## LaIn2Ge in P4/mmm, No. 123
r²SCAN results
elastic stiffness constant C11: 102 GPa
elastic stiffness constant C12: 47.5 GPa
elastic stiffness constant C13: 38.6 GPa
elastic stiffness constant C33: 91.5 GPa
elastic stiffness constant C44: 35.1 GPa
elastic stiffness constant C66: 35.7 GPa

## C20H28S4 in P-1, No. 2
r2SCAN+rVV10 results
elastic stiffness constant C44: 7.1 GPa
elastic stiffness constant C55: 7.5 GPa
elastic stiffness constant C66: 6.0 GPa
elastic stiffness constant C14: -3.9 GPa
elastic stiffness constant C15: 3.7 GPa
elastic stiffness constant C16: -2.6 GPa

## Sr2AuZn in Amm2, No. 38
r²SCAN results
elastic stiffness constant C11: 56.6 GPa
elastic stiffness constant C12: 26.6 GPa
elastic stiffness constant C13: 25.5 GPa
elastic stiffness constant C22: 45.2 GPa
elastic stiffness constant C23: 25.9 GPa
elastic stiffness constant C33: 42.9 GPa

## C20H32CdN4O6S2 in P-1
r2SCAN+rVV10 results
elastic stiffness constant C45: 2.3 GPa
elastic stiffness constant C46: 1.8 GPa
elastic stiffness constant C56: -1.7 GPa

## Sr5Au2Bi5 in C2/m, No. 12
r2SCAN+rVV10 results
elastic stiffness constant C44: 18.7 GPa
elastic stiffness constant C55: 19.3 GPa
elastic stiffness constant C66: 22.0 GPa
elastic stiffness constant C15: 13.8 GPa
elastic stiffness constant C25: -6.3 GPa
elastic stiffness constant C35: 8.1 GPa

## Sc4AgAu2Zn in R-3m
r²SCAN results
elastic stiffness constant C11: 168 GPa
elastic stiffness constant C12: 74.3 GPa
elastic stiffness constant C13: 63.4 GPa
elastic stiffness constant C33: 176 GPa
elastic stiffness constant C44: 37.5 GPa
elastic stiffness constant C14: -15.5 GPa

## Ca3Cr2Si4O14 in C2/c, No. 15
r2SCAN+U results
elastic stiffness constant C11: 156 GPa
elastic stiffness constant C12: 66.7 GPa
elastic stiffness constant C13: 77.0 GPa
elastic stiffness constant C22: 192 GPa
elastic stiffness constant C23: 83.7 GPa
elastic stiffness constant C33: 249 GPa

## CuAlF6 in R-3, No. 148
r²SCAN results
elastic stiffness constant C11: 115 GPa
elastic stiffness constant C12: -13.9 GPa
elastic stiffness constant C13: 47.7 GPa
elastic stiffness constant C33: 168 GPa
elastic stiffness constant C44: 86.2 GPa
elastic stiffness constant C14: -35.1 GPa

## C12H10BrCuN6 in P-1
r2SCAN+rVV10 results
elastic stiffness constant C24: 16.0 GPa
elastic stiffness constant C25: -0.8 GPa
elastic stiffness constant C26: -2.3 GPa
elastic stiffness constant C34: 24.2 GPa
elastic stiffness constant C35: -5.7 GPa
elastic stiffness constant C36: -3.2 GPa

## ScMg4Cu5 in P4/mmm, No. 123
r²SCAN results
elastic stiffness constant C11: 107 GPa
elastic stiffness constant C12: 62.6 GPa
elastic stiffness constant C13: 62.6 GPa
elastic stiffness constant C33: 114 GPa
elastic stiffness constant C44: 62.8 GPa
elastic stiffness constant C66: 66.8 GPa

## Hf2Se3 in R-3, No. 148
r²SCAN results
elastic stiffness constant C15: -5.3 GPa

## WRh in P4/mmm, No. 123
r²SCAN results
elastic stiffness constant C11: 651 GPa
elastic stiffness constant C12: 101 GPa
elastic stiffness constant C13: 206 GPa
elastic stiffness constant C33: 536 GPa
elastic stiffness constant C44: 202 GPa
elastic stiffness constant C66: 74.9 GPa

## Sr2YAg2 in P4/mbm, No. 127
r²SCAN results
elastic stiffness constant C11: 54.3 GPa
elastic stiffness constant C12: 24.6 GPa
elastic stiffness constant C13: 29.5 GPa
elastic stiffness constant C33: 44.2 GPa
elastic stiffness constant C44: 18.1 GPa
elastic stiffness constant C66: 16.2 GPa

## Y2PtGeSi in C2/m, No. 12
r²SCAN results
elastic stiffness constant C11: 192 GPa
elastic stiffness constant C12: 80.2 GPa
elastic stiffness constant C13: 64.8 GPa
elastic stiffness constant C22: 197 GPa
elastic stiffness constant C23: 55.3 GPa
elastic stiffness constant C33: 163 GPa

## Ca2Pt2Si in Fdd2, No. 43
r²SCAN results
elastic stiffness constant C44: 27.2 GPa
elastic stiffness constant C55: 49.4 GPa
elastic stiffness constant C66: 45.3 GPa

## LaAgIn2 in Cmcm, No. 63
r²SCAN results
elastic stiffness constant C44: 29.1 GPa
elastic stiffness constant C55: 50.5 GPa
elastic stiffness constant C66: 19.6 GPa

## ZnSeO4 in I-4, No. 82
r²SCAN results
elastic stiffness constant C11: 30.7 GPa
elastic stiffness constant C12: 4.3 GPa
elastic stiffness constant C13: 16.4 GPa
elastic stiffness constant C33: 23.3 GPa
elastic stiffness constant C44: 9.8 GPa
elastic stiffness constant C66: 8.8 GPa

## BaAgCrTe3 in P21/m, No. 11
r2SCAN+rVV10 results
elastic stiffness constant C44: 25.8 GPa
elastic stiffness constant C55: 16.0 GPa
elastic stiffness constant C66: 36.3 GPa
elastic stiffness constant C15: -4.5 GPa
elastic stiffness constant C25: -4.5 GPa
elastic stiffness constant C35: 7.9 GPa

## ErCo3Si2 in Imma
r²SCAN results
elastic stiffness constant C11: 359 GPa
elastic stiffness constant C12: 121 GPa
elastic stiffness constant C13: 129 GPa
elastic stiffness constant C22: 332 GPa
elastic stiffness constant C23: 80.7 GPa
elastic stiffness constant C33: 344 GPa

## Mn3V2O8 in Cmce, No. 64
r2SCAN+U results
elastic stiffness constant C11: 169 GPa
elastic stiffness constant C12: 73.3 GPa
elastic stiffness constant C13: 77.4 GPa
elastic stiffness constant C22: 196 GPa
elastic stiffness constant C23: 84.7 GPa
elastic stiffness constant C33: 181 GPa

## SrCaAgSn in F-43m
r²SCAN results
remark: elastically unstable
elastic stiffness constant C11: 33.5 GPa
elastic stiffness constant C12: 42.3 GPa
elastic stiffness constant C44: 27.3 GPa

## FeNi3Rh2 in C2/m, No. 12
r²SCAN results
elastic stiffness constant C11: 391 GPa
elastic stiffness constant C12: 161 GPa
elastic stiffness constant C13: 129 GPa
elastic stiffness constant C22: 315 GPa
elastic stiffness constant C23: 158 GPa
elastic stiffness constant C33: 350 GPa

## LaSbO4 in P21/c, No. 14
r²SCAN results
elastic stiffness constant C46: 0.8 GPa

## Ba2MnGaTe5 in Cmc21, No. 36
r2SCAN+rVV10 results
elastic stiffness constant C44: 8.7 GPa
elastic stiffness constant C55: 24.3 GPa
elastic stiffness constant C66: 17.1 GPa

## BaMgS2 in Pmmn, No. 59
r2SCAN+rVV10 results
elastic stiffness constant C44: 30.0 GPa
elastic stiffness constant C55: 17.0 GPa
elastic stiffness constant C66: 39.5 GPa

## V4MoCr3 in Pmmm
r²SCAN results
elastic stiffness constant C11: 302 GPa
elastic stiffness constant C12: 76.4 GPa
elastic stiffness constant C13: 57.1 GPa
elastic stiffness constant C22: 225 GPa
elastic stiffness constant C23: 113 GPa
elastic stiffness constant C33: 200 GPa

## La6As5S in C2/m, No. 12
r2SCAN+rVV10 results
elastic stiffness constant C44: 60.3 GPa
elastic stiffness constant C55: 60.2 GPa
elastic stiffness constant C66: 45.8 GPa
elastic stiffness constant C15: -20.2 GPa
elastic stiffness constant C25: 20.1 GPa
elastic stiffness constant C35: 0.1 GPa

## AlC3NH8Cl2 in P-1
r2SCAN+rVV10 results
elastic stiffness constant C44: 6.0 GPa
elastic stiffness constant C55: 3.7 GPa
elastic stiffness constant C66: 7.0 GPa
elastic stiffness constant C14: -0.7 GPa
elastic stiffness constant C15: 0.7 GPa
elastic stiffness constant C16: 1.6 GPa

## Ce3NbO6Cl3 in P63/m, No. 176
r2SCAN+U results
elastic stiffness constant C11: 162 GPa
elastic stiffness constant C12: 73.1 GPa
elastic stiffness constant C13: 50.8 GPa
elastic stiffness constant C33: 235 GPa
elastic stiffness constant C44: 48.1 GPa

## HoMnO3 in Pnma, No. 62
r2SCAN+U results
elastic stiffness constant C44: 81.7 GPa
elastic stiffness constant C55: 82.4 GPa
elastic stiffness constant C66: 103 GPa

## Ba4Ti3O10 in Fmm2, No. 42
r²SCAN results
elastic stiffness constant C44: 62.6 GPa
elastic stiffness constant C55: 25.2 GPa
elastic stiffness constant C66: 63.6 GPa

## MnGa2SeS3 in P1, No. 1
r²SCAN results
elastic stiffness constant C11: 60.8 GPa
elastic stiffness constant C12: 29.1 GPa
elastic stiffness constant C13: 36.6 GPa
elastic stiffness constant C22: 61.9 GPa
elastic stiffness constant C23: 36.6 GPa
elastic stiffness constant C33: 65.0 GPa